monoclinic Ga2O3, point defect C_O, lowest-energy configuration for each charge state | DD-r2SCAN (remark: not checked against measurements) | (0/-) charge transition level above the VBM 4.20 eV | pressure coefficient of the energy separation from the VBM up to the (0/-1) level 1 meV/GPa | shift per unit pressure of the (0/-1) trap depth measured from the conduction band edge, EC − ET 44 meV/GPa
Re adatom on free-standing 1H-MoSe2 monolayer with a Mo monovacancy, initial adsorption site, periodic layer of 80 atoms per supercell | HSE06+rVV10 on r2SCAN+rVV10 geometries | energy of the highest occupied state referenced to the atom-side vacuum level -4.40 eV | LUMO energy relative to the vacuum level on the atom's side -3.89 eV
NO on a Si(100)-(2×1) slab whose dimer atoms each carry one F, intact molecule, surface coverage 0.85 nm^-2 | r2SCAN+rVV10 (remark: at best metastable, as a reacted form is lower in r2SCAN+rVV10) | shortest nonbonded distance from N of the adsorbed species to Si of the substrate surface 3.08 angstrom | largest-magnitude change in N-O bond length on adsorption (signed) -0.005 angstrom
clean Mo(110) compared with amorphous SiO2 with an OH density of 4.1 nm⁻², initial uptake of MoO2Br2 after the inhibitor (dimethylamino)trimethylsilane (100 Pa; a full layer wherever it stays), precursor partial pressure 10 Pa | transition-state theory on rev-vdW-DF2//r2SCAN+rVV10 (no better than guessing on published processes) (remark: this method missed its lab check on sticking probabilities; first steps on ideal surfaces, not a film's selectivity; one patch of a glass that a learned potential made; the slab has a lower form; this approach missed its lab check on selectivity; uptake on Mo(110) may be too high) | log10 of the uptake selectivity for Mo(110) over SiO2 (ratio of rates) at 250 °C 16.0
non-crystalline In–Ga–Zn oxide with [In]:[Ga]:[Zn] = 1:3:2, In atom (bonded to 4 O; 3.08 Å from the defect) at interstitial H (charge +1; as a hydroxyl; nearest metals Zn at 2.4 Å, Ga at 2.4 Å, In at 2.7 Å, Zn at 3.1 Å and In at 3.1 Å) | r2SCAN (remark: such values missed their lab check, which had only other elements; a learned potential made the glass) | C_Q (e²qQ/h) of ¹¹⁵In -210 MHz | electric field gradient asymmetry parameter 0.62
Zr_Mo–H_ad defect pair in a free-standing trigonal-prismatic (2H) MoS2 monolayer | rev-vdW-DF2 (remark: the same atoms are lower as another defect; not checked against measurements) | formation energy when neutral (from hcp Zr, H2 gas and bcc Mo) 0.00 eV
amorphous indium-zinc oxide (1:1 In:Zn), Zn atom (bonded to 4 O; 3.74 Å from the defect) at an O vacancy (charge +2; the missing O was bonded to 1 In and 3 Zn; nearest metals Zn at 1.9 Å, In at 2.1 Å, Zn at 2.2 Å, Zn at 3.1 Å and Zn at 3.2 Å) | r2SCAN (remark: such values missed their lab check; a learned potential made the glass) | zinc-67 quadrupolar coupling C_Q -15.1 MHz | electric field gradient asymmetry parameter 0.88
an extra Al atom in amorphous TaN, relaxed from the largest voids, mean over sites | r2SCAN (remark: a learned potential made the glass) | net Bader charge on Al at the saddle point of the lowest-barrier jump 2.27 e | volume assigned to aluminum by Bader partitioning at the transition state of the lowest-activation-energy hop 4.8 Å³ | magnetic moment of Al at the saddle point of the lowest-barrier hop 0.0 Bohr magnetons | NN distance of Al (saddle point, lowest-barrier hop) 1.85 angstrom
HfZrO4 [Pc], point defect V_O, O site, CN = 2 Hf + 1 Zr, ⟨d⟩ = 2.11 Å, M = 0 μB (q = +2) and 1 μB (q = +1) | r2SCAN (remark: such energies were too low in their lab check) | vertical emission energy for radiative electron capture at charge state +2 0.44 eV | E_abs for electron photoemission to the conduction band from q = +1 (vertical) 2.62 eV
fcc Ir Σ3(111)[1-10] symmetrical tilt grain boundary with C solute, Γ = 1/0.77 atoms/nm² | RPBE (remark: the same calculation in r2SCAN missed its lab check) | solute binding energy at the most stable site relative to an interstitial site in bulk Ir, negative if bound 0.01 eV
Al3Ni [Pnma], off-stoichiometric, +0.2 at.% Ni | PBEsol + dilute-defect thermodynamics (remark: the same calculation in r2SCAN missed its lab check on diffusion in compounds) | effective activation energy for Al vacancy-mediated diffusion along the a axis at 300 °C (formation + migration) 1.88 eV | Q_eff (E_f + Em) for diffusion via Al interstitials, ∥ a, 300 °C 2.99 eV | Q_eff (E_f + Em) for diffusion via Ni interstitials, ∥ a, 300 °C 1.72 eV
β-Ga2O3:W (C2/m, [W] = 6.3×10²⁰ cm⁻³, on 1.67% of Ga sites), dopants: neutral and periodic, site neighbors: 6 O, lattice: undoped r2SCAN, site symmetry: m, SOC: off | TASK on r2SCAN geometries (remark: not checked against measurements) | computed mean energy of the lowest majority-spin W d level in the gap (above the valence band edge) 3.41 eV | computed bottom of the lowest majority-spin W d level in the gap (above the valence band edge) 3.41 eV | computed top of the lowest majority-spin W d level in the gap (above the valence band edge) 3.41 eV | filling of the lowest majority-spin W d level in the gap 100 % | share on W of the lowest majority-spin W d level in the gap 81 %
Ta4Cl16F4 (solid), molecular crystal, space group I-4, Z = 1 in the primitive cell | r2SCAN-D4//rev-vdW-DF2 (remark: the same calculation in rev-vdW-DF2 missed its lab check on differences between like compounds; melting and decomposition are ignored) | log10(p_vap/Pa) at 25 °C 0.3 | log10(p_vap/Pa) at 50 °C 1.4 | log10(p_vap/Pa) at 100 °C 3.3 | log10(p_vap/Pa) at 150 °C 4.7 | T_sub at a vapor pressure of 1 Torr 340 K
CF3CCHC(CF2)O* → CF2CCHC(CF2)O* + F* on the Al-terminated θ-CuAl2(001) surface | harmonic transition-state theory on RPBE//rev-vdW-DF2 (remark: the barrier may be far too high, as the path may not begin at the reactant's lowest pose) | decadic logarithm of the forward rate coefficient in s⁻¹ at 200 °C 6.9 | decadic logarithm of the forward rate coefficient in s⁻¹ at 300 °C 7.9 | decadic logarithm of the forward rate coefficient in s⁻¹ at 400 °C 8.6 | log10 of the backward rate constant in site⁻¹ s⁻¹ at 300 °C and unit coverages -4.9
IrCl⁺ formation via neutral loss of OH from IrCl(OH)⁺ in the gas phase | ωB97M-V//ωB97X-D3(BJ) (remark: not checked against measurements; a ground state's spin is unsure; spin-contaminated) | E_diss at 0 K 3.30 eV
He + Ar system (two neutral atoms in free space), most stable electronic state found, E = 0 for the dissociated atoms | scalar-relativistic CCSD(T) (remark: the same calculation in r2SCAN missed its lab check on noble gases' repulsion below 80 eV) | two-body interaction energy at 0.05 Å separation 7409.5 eV | two-body interaction energy at 0.07 Å separation 4743.0 eV | two-body interaction energy at 0.1 Å separation 2836.1 eV | two-body interaction energy at 0.125 Å separation 2006.2 eV | two-body interaction energy at 0.15 Å separation 1492.7 eV | two-body interaction energy at 0.2 Å separation 921.2 eV
a-HfO2 with a surface OH coverage of 6.7 per nm², reaction [C6H6N]* + MoO2Cl2 → Cl* + [C6H6N]MoO2Cl at a full inhibitor layer of aniline (bound by aniline + OH* → C6H6N* + H2O; 4.2 per nm²), less one molecule per cell,, 1.19 nm² supercell | r2SCAN+rVV10 (remark: not checked against measurements; one patch of a glass that a learned potential made) | reaction energy including product desorption, relative to the separated reactants -0.25 eV
adsorbed C2H6 on the Si-terminated (011) facet of PtSi (axes chosen so that b < a < c) | rev-vdW-DF2 (remark: this method missed its lab check) | adsorbate binding energy (negative = attractive) -0.24 eV | formation energy w.r.t. CH4(g) + H2(g) 0.48 eV
bare a-InGaZnO4 surface, surface Zn atom (bonded to 3 O, and to Cl of the adsorbate; 1.7 Å below the adsorbate-free surface's top heavy atom) beside intact adsorbed InCl3, coverage = 0.86/nm2 | r2SCAN+rVV10 (remark: one small patch, and a learned potential made the glass) | minimum Zn–O bond length 1.91 angstrom | longest Zn–O bond length 2.01 angstrom | Zn–Cl(ads) bond length 2.28 angstrom
Ru (0001), bare, RuO4 adsorbed on a full inhibitor layer of butylamine (bound by BuNH2 → C4H10N* + ½ H2; 2.5 per nm²), 1.57 nm² surface unit cell, gas-phase pressure of 10 Pa | transition-state theory on rev-vdW-DF2//r2SCAN+rVV10 (remark: not checked against measurements; with estimated vibrations) | log10(equilibrium coverage) of the molecularly adsorbed species at 250 °C, as a fraction of sites and with reactions neglected 0.0
a-SiO2 with a surface OH coverage of 4.1 per nm², reaction Ru(dmbd)(CO)3 → Ru(dmbd)(CO)2* + CO (Ru(dmbd)(CO)3 = tricarbonyl(2,3-dimethylbutadiene)ruthenium) at a full inhibitor layer of acetic acid (bound by AcOH + OH* → C2H3O2* + H2O; 3.4 per nm²), less one molecule per cell,, 1.45 nm² surface unit cell, gas-phase pressure of 10 Pa | transition-state theory on HSE06-D3(BJ)//r2SCAN+rVV10 (remark: not checked against measurements; one patch of a glass that a learned potential made; the slab has a lower form; with estimated vibrations) | log10 of net reaction events per site per second at 150 °C, disregarding competing reactions -14.5 | log10 of net reaction events per site per second at 250 °C, disregarding competing reactions -12.1 | log10 of net reaction events per site per second at 350 °C, disregarding competing reactions -10.4
an isolated pair of neutral O atoms, lowest electronic state found, relative to the separate atoms | scalar-relativistic CCSD(T) (remark: not checked against measurements) | two-body interaction energy at 0.07 Å separation 8411.4 eV | two-body interaction energy at 0.1 Å separation 5022.5 eV | two-body interaction energy at 0.125 Å separation 3524.1 eV | two-body interaction energy at 0.15 Å separation 2582.0 eV | two-body interaction energy at 0.2 Å separation 1524.3 eV | two-body interaction energy at 0.25 Å separation 994.1 eV
gas-phase ion-pair formation e⁻ + ZnMe → Zn⁺ + CH3⁻ + e⁻ | CCSD(T)//ωB97X-D3(BJ) (remark: not checked against measurements) | 0 K thermochemical limit for the reaction 9.99 eV
ZrO2 (polar orthorhombic Pca2₁) doped with Y on 6.25% of the cation sublattice and charge-balanced by vacancies on 1.56% of O sites, (111) film, equibiaxial strain 0%, one SQS realization, cell contents Zr30Y2O63 | r2SCAN (remark: not checked against measurements) | mean static relative permittivity at constant strain 26.1 | clamped out-of-plane dielectric constant of the film (static) 25.8 | direction-averaged optical permittivity 4.94 | static dielectric constant along the long a axis at fixed strain 21.7 | static relative permittivity εr along the b axis at constant strain 27.5 | polar-axis (c) static dielectric constant, strain-clamped 29.1